Task: estimate the WC result for MoTa<sub>2</sub> (P4/mmm, #123).
Answer: density of states within about 0.4 eV of the Fermi level 0.950 states/eV per atom